DFT results

Pt (space group Fm-3m), P migration by the interstitial mechanism | r2SCAN meta-GGA (remark: not checked against measurements; run without spin, though r2SCAN would give the crystal moments; the small cell strains the saddle, raising its energy) | migration barrier for diffusion in three dimensions (without zero-point energy) 1.12 eV | migration barrier for diffusion in three dimensions (with zero-point energy) 1.11 eV
Ni2Al3 (space group P-3m1), Cl migration by the interstitial mechanism | r2SCAN+rVV10 on rescaled r2SCAN geometries (remark: not checked against measurements; the lowest interstitial has a host atom off its site, which may take a high barrier to reach; in the undisturbed crystal it would dissolve less, bind to vacancies much more strongly and perhaps move faster; the barrier for three-dimensional diffusion is at rougher settings; one hop wasn't confirmed by a DFT saddle, so a barrier may be higher; reaching this path from the most stable site may cost more) | migration barrier for diffusion in three dimensions (without zero-point energy) 3.32 eV | migration barrier for diffusion in three dimensions (with zero-point energy from r2SCAN) 3.30 eV
Ru2Al3 (space group I4/mmm, tetragonal), He hopping between interstitial positions | r2SCAN meta-GGA (remark: not checked against measurements; reaching this path from the most stable site may cost more) | migration barrier for diffusion in three dimensions (without zero-point energy) 1.22 eV | migration barrier for diffusion in three dimensions (with zero-point energy) 1.20 eV
OsAl (space group Pm-3m, cubic), P hopping between interstitial positions | RPBE on rescaled r2SCAN geometries (remark: not checked against measurements) | migration barrier for diffusion in three dimensions (without zero-point energy) 0.52 eV | migration barrier for diffusion in three dimensions (with zero-point energy from r2SCAN) 0.49 eV
TaC (space group Fm-3m), S migration by the interstitial mechanism, at rest S takes a site of C and pushes that atom out | r2SCAN+rVV10 on rescaled r2SCAN geometries (remark: not checked against measurements; the small cell strains the interstitial, raising its energy; the small cell strains the saddle, raising its energy) | migration barrier for diffusion in three dimensions (without zero-point energy) 3.05 eV | migration barrier for diffusion in three dimensions (with zero-point energy from r2SCAN) 3.04 eV
W (space group Pm-3n), S migration by the interstitial mechanism | PBEsol on rescaled r2SCAN geometries (remark: not checked against measurements) | migration barrier for diffusion in three dimensions (without zero-point energy) 0.87 eV | migration barrier for diffusion in three dimensions (with zero-point energy from r2SCAN) 0.84 eV
PtAl2 (space group Fm-3m), Br migration by the interstitial mechanism, at rest Br takes a site of Pt and pushes that atom out | r2SCAN+rVV10 on rescaled r2SCAN geometries (remark: not checked against measurements; the lowest interstitial has a host atom off its site, which may take a high barrier to reach; in the undisturbed crystal it would dissolve less, bind to vacancies much more strongly and perhaps move faster; reaching this path from the most stable site may cost more) | migration barrier for diffusion in three dimensions (without zero-point energy) 2.76 eV | migration barrier for diffusion in three dimensions (with zero-point energy from r2SCAN) 2.76 eV
TaB2 (space group P6/mmm, hexagonal), O hopping between interstitial positions | r2SCAN+rVV10 on rescaled r2SCAN geometries (remark: not checked against measurements; the real crystal is probably full of vacancies, unlike this ideal one; a lower path may have been missed) | migration barrier for diffusion in three dimensions (without zero-point energy) 1.34 eV | migration barrier for diffusion in three dimensions (with zero-point energy from r2SCAN) 1.29 eV
NbAl3 (space group I4/mmm, tetragonal), S hopping between interstitial positions | r2SCAN meta-GGA (remark: not checked against measurements; reaching this path from the most stable site may cost more) | migration barrier for diffusion in three dimensions (without zero-point energy) 1.20 eV | migration barrier for diffusion in three dimensions (with zero-point energy) 1.16 eV
NbSi2 (space group P6222, hexagonal), O hopping between interstitial positions | PBEsol on rescaled r2SCAN geometries (remark: not checked against measurements; reaching this path from the most stable site may cost more) | migration barrier for diffusion in three dimensions (without zero-point energy) 0.80 eV | migration barrier for diffusion in three dimensions (with zero-point energy from r2SCAN) 0.78 eV
HfN (space group Fm-3m, cubic), Cl hopping between interstitial positions, in its equilibrium configuration Cl kicks out a host N atom and occupies its site | PBEsol on rescaled r2SCAN geometries (remark: not checked against measurements; the small cell strains the interstitial, raising its energy; the small cell strains the saddle, raising its energy) | migration barrier for diffusion in three dimensions (without zero-point energy) 1.94 eV | migration barrier for diffusion in three dimensions (with zero-point energy from r2SCAN) 1.94 eV
Ti3SiC2 (space group P63/mmc, hexagonal), H hopping between interstitial positions | r2SCAN meta-GGA (remark: not checked against measurements) | migration barrier for diffusion in three dimensions (without zero-point energy) 1.27 eV | migration barrier for diffusion in three dimensions (with zero-point energy) 1.43 eV
AuAl2 (space group Fm-3m, cubic), Ar hopping between interstitial positions, path involves Al kick-out, forming Ar_Al | r2SCAN meta-GGA (remark: not checked against measurements) | migration barrier for diffusion in three dimensions (without zero-point energy) 0.40 eV | migration barrier for diffusion in three dimensions (with zero-point energy) 0.38 eV
Mo3Si (space group Pm-3n, cubic), Ar hopping between interstitial positions | r2SCAN+rVV10 on rescaled r2SCAN geometries (remark: not checked against measurements; the small cell strains the interstitial, raising its energy) | migration barrier for diffusion in three dimensions (without zero-point energy) 0.36 eV | migration barrier for diffusion in three dimensions (with zero-point energy from r2SCAN) 0.34 eV
V2AlC (space group P63/mmc, hexagonal), B hopping between interstitial positions | PBEsol on rescaled r2SCAN geometries (remark: not checked against measurements) | migration barrier for diffusion in three dimensions (without zero-point energy) 2.68 eV | migration barrier for diffusion in three dimensions (with zero-point energy from r2SCAN) 2.73 eV
RuO2 (space group P42/mnm, tetragonal), B hopping between interstitial positions | r2SCAN meta-GGA (remark: not checked against measurements; run without spin, though r2SCAN would give the crystal moments) | migration barrier for diffusion in three dimensions (without zero-point energy) 2.54 eV | migration barrier for diffusion in three dimensions (with zero-point energy) 2.49 eV
RhSi (space group Pnma, orthorhombic), Cl hopping between interstitial positions, in its equilibrium configuration Cl kicks out a host Si atom and occupies its site | r2SCAN meta-GGA (remark: not checked against measurements; the small cell strains the saddle, raising its energy; the barrier for three-dimensional diffusion is at rougher settings; one hop wasn't confirmed by a DFT saddle, so a barrier may be higher) | migration barrier for diffusion in three dimensions (without zero-point energy) 1.54 eV | migration barrier for diffusion in three dimensions (with zero-point energy) 1.54 eV
MoN (space group Pnma), C migration by the interstitial mechanism, at rest C takes a site of N and pushes that atom out | r2SCAN+rVV10 on rescaled r2SCAN geometries (remark: not checked against measurements; a lower path may have been missed; reaching this path from the most stable site may cost more) | migration barrier for diffusion in three dimensions (without zero-point energy) 3.72 eV | migration barrier for diffusion in three dimensions (with zero-point energy from r2SCAN) 3.70 eV
MoP (space group P-6m2, hexagonal), N hopping between interstitial positions | r2SCAN+rVV10 on rescaled r2SCAN geometries (remark: not checked against measurements) | migration barrier for diffusion in three dimensions (without zero-point energy) 2.45 eV | migration barrier for diffusion in three dimensions (with zero-point energy from r2SCAN) 2.40 eV
TiSi (space group Pnma), S migration by the interstitial mechanism | r2SCAN+rVV10 on rescaled r2SCAN geometries (remark: not checked against measurements) | migration barrier for diffusion in three dimensions (without zero-point energy) 2.28 eV | migration barrier for diffusion in three dimensions (with zero-point energy from r2SCAN) 2.27 eV
Al (space group Fm-3m), I migration by the interstitial mechanism, at rest I takes a site of Al and pushes that atom out | r2SCAN meta-GGA (remark: not checked against measurements; the small cell strains the interstitial, raising its energy; the small cell strains the saddle, raising its energy; a lower path may have been missed; reaching this path from the most stable site may cost more) | migration barrier for diffusion in three dimensions (without zero-point energy) 0.96 eV | migration barrier for diffusion in three dimensions (with zero-point energy) 0.95 eV
CoSi (space group P213, cubic), S hopping between interstitial positions | PBEsol on rescaled r2SCAN geometries (remark: not checked against measurements; the small cell strains the interstitial, raising its energy; the small cell strains the saddle, raising its energy) | migration barrier for diffusion in three dimensions (without zero-point energy) 0.42 eV | migration barrier for diffusion in three dimensions (with zero-point energy from r2SCAN) 0.41 eV